First-principles data

[LAK on r²SCAN geometries] amorphous In-Ga-Zn oxide (In:Ga:Zn = 1:1:4), Zn atom (bonded to 4 O; 2.03 Å from the defect) at an O vacancy (charge +2; the missing O was bonded to 2 In, 1 Ga and 1 Zn; nearest metals In at 1.9 Å, Zn at 2.0 Å, Ga at 2.4 Å, In at 2.6 Å and Zn at 3.2 Å) (remark: such values missed their lab check; a learned potential made the glass): quadrupole coupling C_Q of ⁶⁷Zn = 37.2 MHz
[r²SCAN+rVV10//rev-vdW-DF2] reaction COH* → OH* + C* on N-terminated ε-TaN(10-11) (remark: the same calculation in rev-vdW-DF2 missed its lab check): activation barrier from the adsorbed reactant = 0.78 eV